DFT results

According to r2SCAN+rVV10, Zn3BN3 (P63/mmc) has a cell volume per atom of 11.5 Å³ per atom.

According to r2SCAN+rVV10, Li1 O3 Pa1 (I41/amd) has a cell volume per atom of 11.2 Å³ per atom.

According to r2SCAN, Ge1 Ni1 Sb1 (R-3m) has a magnetization M of 0.00 μ_B/atom.

At the HSE06 level, Ca1 H3 K1 (Pm-3m) shows a theoretical VBM–CBM gap of 4.46 eV.

According to r2SCAN, Ir1 Ni1 Tb2 (Pmc21) has an energy relative to competing phases of 33 meV atom⁻¹ and a D(E_F) of 0.61 per eV per atom.

At the r2SCAN level, Au1 Ca4 Si3 (Amm2) shows a magnetization M of 0.00 μ_B/atom.

At the r2SCAN level, Cu1 Mg1 O2 (C2/m) shows a cell volume per atom of 9.8 Å³ per atom.

At the r2SCAN+rVV10 level, CuHgCl3 (P21/m) shows a magnetization M of 0.00 μ_B/atom.

At the r2SCAN level, Cl2 F2 Hf1 (I4/mmm) shows a crystal density of 3.81 g/cm^3, an energy relative to competing phases of 71 meV atom⁻¹ and a cohesive energy of the solid of 5.17 eV/atom.

At the r2SCAN level, Zr2HgBiN (P-3m1) shows a crystal density of 9.90 g/cm^3, a cohesive energy of the solid of 4.70 eV/atom and a D(E_F) of 0.384 per eV per atom.

At the r2SCAN level, Li1 Mo2 Na3 O8 (P4332) shows a heat of formation of -2.25 eV/atom.

According to r2SCAN, BaMgPt (P4/nmm) has a magnetization M of 0.00 μ_B/atom.